First-principles data

r2SCAN-D4//ωB97X-D3(BJ) predicts that the gas-phase dissociative ionization e⁻ + HMe-amd → Me-amd + H⁺ + 2 e⁻ (parent molecule: N,N'-dimethylacetamidine) has a thermochemical threshold energy at 0 K of 17.41 eV.

HSE06 on r2SCAN geometries gives an O atom (neighbours Zn at 1.87 Å (which has 4 O), Zn at 1.93 Å (4 O), Zn at 1.97 Å (4 O); 3.6 Å from the defect) at interstitial H (charge 0; as H on metal; nearest metals Zn at 1.7 Å, Zn at 1.7 Å, Ga at 2.9 Å, Zn at 3.0 Å and Zn at 3.1 Å) in amorphous oxide of Ga and Zn in the atomic ratio 1:5 (remark: a learned potential made the glass; the structure isn't a minimum in HSE06; this form is never the stable one in HSE06) an isotropic ¹⁷O hyperfine coupling of -10.7 MHz, a principal ¹⁷O hyperfine value (smallest in size) of 2.5 MHz, a principal ¹⁷O hyperfine value (middle in size) of 2.7 MHz and a principal ¹⁷O hyperfine value (largest in size) of -37.3 MHz.

PBEsol (partly with r2SCAN force constants) + T-matrix and Boltzmann transport gives interstitial As in beta-Si3N4 [P63/m] (charge +2, 1 unpaired electron, no free-carrier scattering, 1e20 defects/cm³, averaged over directions) (remark: the same calculation in r2SCAN missed its lab check on dopants that give free carriers; the defect's scattering is probably a little low; leaves out scattering by the defect's spin or reorientation; this method makes the pure crystal's conductivity far too high; a defect's relative effect may be much too large; rough, as an atom is too loosely held to be harmonic) a reduction of the lattice thermal conductivity at 300 K of 40 %.

DFT-r2SCAN gives an In atom (bonded to 6 O; 2.81 Å from the defect) at an O vacancy holding two H (charge +2; as one H on metal and a hydroxyl; the missing O was bonded to 2 In and 2 Zn; nearest metals In at 1.9 Å, In at 2.1 Å, Zn at 2.4 Å, Zn at 3.1 Å and Ga at 3.6 Å) in amorphous InGaZnO4 with a low mass density of 5.53 g cm⁻³ (remark: such values missed their lab check, which had only other elements; a learned potential made the glass) a quadrupole coupling C_Q of ¹¹⁵In of 213 MHz and a field-gradient asymmetry η of 0.39.

ωB97M-V//r2SCAN+rVV10 with a CCSD(T) cluster correction gives the reaction H2(g) + Cl* → H* + HCl(g) (exchange with a surface group; the two bonds swap partners) at a surface Ge atom on Cl-covered Ge(110) (1.36 nm² cell) (remark: not checked against measurements; includes the strain of a crowded layer) an adsorption energy before reaction (negative if bound) of -0.06 eV, a reaction energy (from the separated reactants to the separated products) of 0.08 eV, a reaction energy (from the separated reactants to the adsorbed products, before desorption) of -0.12 eV and a desorption energy of the gaseous product of 0.20 eV.

a collision-limit estimate on r2SCAN-D4//PBE0-D3(BJ) predicts that the gas-phase reaction SnH3(SH) → SnH3 + SH (remark: not checked against measurements) has a log10 of an upper bound on the high-pressure rate constant in s⁻¹ (200 °C) of -15.7, a log10 of an upper bound on the high-pressure rate constant in s⁻¹ (300 °C) of -10.1 and a log10 of an upper bound on the high-pressure rate constant in s⁻¹ (400 °C) of -6.1.

scalar-relativistic PBE0 predicts that a free pair of neutral barium and lead atoms (lowest state identified, atoms colliding head-on, vs. initial relative kinetic energy) (remark: not checked against measurements; lacks spin-orbit coupling, which matters here) has a distance of closest approach (at 1 eV) of 2.412 Å, a distance of closest approach (at 3 eV) of 2.233 Å, a distance of closest approach (at 10 eV) of 1.964 Å, a distance of closest approach (at 30 eV) of 1.673 Å and a distance of closest approach (at 100 eV) of 1.339 Å.

r2SCAN molecular dynamics gives the recoil ejection of Cu from the surface of bare Cu(110) surface (outermost Cu atom (7 Cu–Cu bonds to the surface) given a recoil energy of 4.723 eV along the outward normal, 0.72 nm² cell, 0 K, single trajectory) a greatest force pulling the Cu back of 1.75 eV/Å, a rise of the Cu at the greatest force of 0.73 Å, an angle of its flight from the normal (as the Cu comes clear) of 0 degrees, a kinetic energy of its lateral motion (as the Cu comes clear) of 0.00 eV, a kinetic energy of the slab (as the Cu comes clear) of 0.13 eV and a largest displacement in the slab (as the Cu comes clear) of 0.19 Å.